Crystal & Method & Energy from the start [eV] \\
\hline
Si: silicon with 3 P added and 4 Si removed, in charge state +1, structure 58d62a & PBEsol & -0.31 \\
HfO2: monoclinic HfO2 with 1 F and 2 H added, in charge state +1, structure ae40cb & PBEsol & -0.43 \\